First-principles data

Crystal	Symmetry	Case	Functional	Remark	Result
ZnGeO3 ilmenite	-	Ni-on-Zn substitution (Ni_Zn), substituted fraction x = 1/8	PBEsol+SOC	-	net spin magnetic moment per cell 1.997 μ_B; largest atomic spin magnetic moment 1.559 μ_B; maximum magnitude of the site-projected orbital moment 0.147 μ_B
orthorhombic RbKAuAs	Ama2	Zn-on-Au substitution (Zn_Au), substituted fraction x = 1/8	Hartree-Fock	doubtful: the k-mesh, or the interpolation on it, may be too coarse	net spin magnetic moment per cell 1 μ_B; largest atomic spin magnetic moment 0.074 μ_B
Ga2AlP3	Cm	neutral P vacancy (site 4 of 6), 36-atom cell	r2SCAN+D3(BJ)	-	net spin magnetic moment per cell 1 μ_B; largest atomic spin magnetic moment 0.179 μ_B
tetragonal MgSc6SnN8	P-42m	neutral vacant N site (Va_N) (next to 3 Sc and 1 Sn), calculated in a cell of 32 atoms	DFT-PBEsol	-	net spin magnetic moment per cell 0.914 μ_B; largest atomic spin magnetic moment 0.090 μ_B
Ca2MgO3	Immm	P substituting for O (site 2 of 2), 1 in 15	DFT (LDA)	-	net spin magnetic moment per cell 1 μ_B; largest atomic spin magnetic moment 0.266 μ_B
tetragonal KNaNbOF5	P4/nmm	neutral vacant Na site (Va_Na), calculated in a cell of 36 atoms	TASK	-	net spin magnetic moment per cell 1 μ_B; largest atomic spin magnetic moment 0.318 μ_B
rhombohedral ZnSiO3	R32	neutral vacant Si site (Va_Si), calculated in a cell of 40 atoms	DFT-PBEsol	doubtful: the moment doesn't fit the electron count, so bands are partly filled on this k-mesh	net spin magnetic moment per cell 1.848 μ_B; largest atomic spin magnetic moment 0.218 μ_B
hexagonal Ru2CoCu	P-6m2	neutral Cu-on-Co antisite defect (Cu_Co), calculated in a cell of 36 atoms	DFT-r2SCAN	doubtful	net spin magnetic moment per cell 14.63 μ_B